First-principles data

Crystal  Space group  Case  Theory  Remark  Enthalpy with the R-3c phase taken as zero [meV/atom]
lanthanum ferrite  Pm-3m  at 3 GPa  GGA-PBE  doubtful: it includes the strain energy of another functional's geometry  19.83
yttrium oxide  C2/m  at 2 GPa  GGA-PBEsol  -  -15.14